Ca₂CPNIBr (space group Pm, No. 6) was studied in MACE-MPA-0 (machine-learned potential), where its bulk modulus equals 27 GPa.